DFT results

Task: estimate the r2SCAN+D3(BJ) result for Br2CsF2Rb [I4mm, No. 107] (pressure: 4 GPa).
Answer: static relative permittivity 6.7

Q: What does HSE give for Ba3Lu2O7 [I4/mmm, No. 139] (+1% (110) biaxial strain)?
A: The DOS within ~0.4 eV of EF is 0.712 states/eV per atom, the energy relative to the unstrained structure is 1.864 meV/atom and the avg. in-plane stress (+ = tension) is 1.645 GPa.

Task: estimate the optB88-vdW result for GeSi3 [P2/m] (-1% biaxial strain in the (010) plane).
Answer: energy relative to the unstrained structure 2.591 meV/atom and avg. in-plane stress (+ = tension) -1.980 GPa

Task: estimate the GGA-PBEsol result for β-tungsten monoboride [Cmcm, No. 63].
Answer: DOS within ~0.2 eV of EF 0.400 states/eV per atom and avg. Fermi velocity vF 6.576 10⁵ m/s

Q: What does GGA-PBEsol give for CoMoNb2 [P4/mmm, No. 123] (+1.2% uniaxial deformation along [001])?
A: The atomic volume is 15.2 Å³/atom.

Q: What does r²SCAN give for Pd2Sc3Zn [P4/mmm, No. 123]?
A: The lattice constant a is 3.330 Å, the lattice parameter c is 9.773 Å, the density is 6.330 g/cm^3 and the ⟨dNN⟩ is 2.854 Å.

Q: What does r²SCAN give for SSn6Te5 [C2/m, No. 12] (remark: doubtful: it includes the strain energy of another functional's geometry)?
A: The E_form is -0.26 eV per atom.

Task: estimate the PBEsol+D3(BJ) result for zinc-blende CdTe [F-43m] (+4.5% uniaxial strain along [110], other dimensions held).
Answer: energy relative to the unstrained structure 13.38 meV/atom and uniaxial stress (tension positive) 2.861 GPa

Q: What does HSE06+D3 give for P2SSe2 [R-3m, No. 166]?
A: The atomic volume is 19.5 Å³/atom.

Q: What does HSE give for LiScSeTe [R3m, No. 160]?
A: The computed energy gap is 1.28 eV.

Q: What does GGA-PBEsol give for Pb2CrO4 [I4/mmm] (remark: without LO-TO splitting)?
A: The highest-frequency Γ mode without LO–TO splitting is 515 cm^-1.

Task: estimate the evGW@r2SCAN result for CsYHgBr6 [P312] (at 1 GPa).
Answer: computed energy gap 4.75 eV

Q: What does SCAN give for CuTiZr2 [P4/mmm, No. 123] (+3% biaxial strain in (100), no Poisson relaxation)?
A: The DOS within ~0.2 eV of EF is 0.822 states/eV per atom and the avg. Fermi velocity vF is 2.694 10⁵ m/s.

Task: estimate the revTPSS result for InSSe [P21/c, No. 14].
Answer: electron effective mass m* 0.45 m0

Task: estimate the vdW-DF2 result for Mg3BN3 (magnesium boron nitride) [P63/mmc, No. 194] (+0.5% (11-20) biaxial strain).
Answer: computed minimum vertical band gap 1.482 eV

Measurements on S (Fddd) find a band gap of 2.6 eV (300 K).
Task: estimate the HISS result for rhombohedral sulfur [R-3, No. 148].
Answer: computed energy gap 3.91 eV

Task: estimate the HISS+SOC result for Hf3S4Se2 [P3m1, No. 156].
Answer: computed energy gap 1.56 eV

Task: estimate the r²SCAN result for Cd6SSeTe4 [P3m1].
Answer: lowest zone-center optical phonon frequency (negative if imaginary) 19.04 cm^-1, average lattice thermal conductivity at 300 K 3.403 W/m-K, κ_lat ⊥ c at 300 K 3.729 W/m-K and lattice thermal conductivity (κxx + κyy + κzz)/3 at 300 K with one isotope per element 3.439 W/m-K

Q: What does r2SCAN+D3(BJ)-ATM give for Zr2TeSe [Imma]?
A: The E_form is -1.21 eV per atom.

Task: estimate the HSE result for F6LiMoNa2 [Fm-3m, No. 225] (remark: without LO-TO splitting).
Answer: highest-frequency Γ mode without LO–TO splitting 590 cm^-1

Q: What does SevenNet-l3i5 (machine-learned potential) give for CuMgScZn [F-43m, No. 216]?
A: The lowest zone-center optical phonon frequency (negative if imaginary) is 104.8 cm^-1.

Task: estimate the HISS result for Hf2Ir6Sc3Zr [C2/m, No. 12].
Answer: computed energy gap 0.00 eV

Q: What does GGA-PBEsol give for Hf2N3Y [P-3m1, No. 164]?
A: The lowest zone-center optical phonon frequency (negative if imaginary) is 103.9 cm^-1, the basal-plane ρe-ph at 300 K is 12.82 micro-ohm cm, the phonon-limited resistivity along the c axis at 300 K is 12.62 micro-ohm cm, the λep is 0.519 and the mean free path of electrons at 300 K is 8.279 nm.

Task: estimate the GGA-PBEsol result for As2B2GaN [P3m1, No. 156].
Answer: computed energy gap 0.00 eV

Task: estimate the MS2 result for AgGa3As2Te2 [P-4m2].
Answer: atomic volume 26.3 Å³/atom

Q: What does mBEEF give for GaAl2P3 [I-4m2]?
A: The computed energy gap is 2.17 eV.

Q: What does r²SCAN give for LiAlI4 (lithium tetraiodoaluminate) [I-4, No. 82]?
A: The density is 3.646 g/cm^3, the ⟨dNN⟩ is 2.594 Å, the lattice constant a is 6.527 Å and the mean Li-site bond distance (CN = 4) is 2.785 Å.

Q: What does MS-PBEl give for MoTa [Cmme, No. 67]?
A: The E_form is -0.08 eV per atom.

Q: What does PET-OMat-S (machine-learned potential) give for PtPd2 [Cmcm] (-1.5% uniaxial strain along [001]) (remark: without LO-TO splitting)?
A: The highest-frequency Γ mode without LO–TO splitting is 208 cm^-1.

Q: What does PET-OMat-S (machine-learned potential) give for FeGa5Hf [P4/mmm, No. 123]?
A: The atomic volume is 16.2 Å³/atom.

Task: estimate the LDA result for Ag4BaSr [Immm, No. 71].
Answer: DOS within ~0.2 eV of EF 0.378 states/eV per atom

Q: What does HSE give for CuLa2Pt [Amm2, No. 38]?
A: The shear sound speed (polycrystalline) is 1.268 km s⁻¹ and the θD from the mean sound velocity is 144.9 K.